r2SCAN+rVV10 gives Ni4SnSiO8 (F-43m) (at 8 GPa) a net spin moment of 0.57 μB per atom.
HSEsol gives SrHg3Ga (I4mm) (-1.5% strain applied along the [100] axis) a D(E) averaged from about 0.2 eV below to about 0.2 eV above E_F of 0.353 states/eV per atom, a strain energy E_s of 1.141 meV atom⁻¹ and a tension-positive uniaxial stress of -0.916 GPa.
vdW-DF-cx gives ScSe (scandium monoselenide) (F-43m) a heat of formation of -1.26 eV per atom.
LDA gives AuInSn (F-43m) a heat of formation of -0.24 eV per atom.